Computed values

When subsurface interstitial O under the Al-terminated NiAl(100) surface (the most weakly bound atom of an adsorbed layer of 4.5 O atoms/nm² (3 per cell), with the others left on the surface, most stable site 2.15 to 4.3 Å deep) is calculated with rev-vdW-DF2 (remark: this method missed its lab check on pure metals; the layer reconstructs the surface, and other reconstructions may be lower; metastable, as a structure with a displaced host atom lies lower), the energy relative to the adsorbed state O* is 2.99 eV.

When subsurface interstitial O under the Si-terminated C49-TiSi2(021) surface (axes a < c < b, the most weakly bound atom of an adsorbed layer of 9.8 O atoms/nm² (8 per cell), with the others left on the surface, most stable site up to 2.37 Å deep) is calculated with BEEF-vdW on rescaled rev-vdW-DF2 geometries (remark: the same calculation in rev-vdW-DF2 missed its lab check on pure metals; the real surface would probably be partly covered by its own adatoms; the layer reconstructs the surface, and other reconstructions may be lower; a whole plane shifted sideways, so it may depend on the slab's size; metastable, as a structure with another adatom moved lies over 1 eV lower), the energy relative to the adsorbed state O* is 0.66 eV.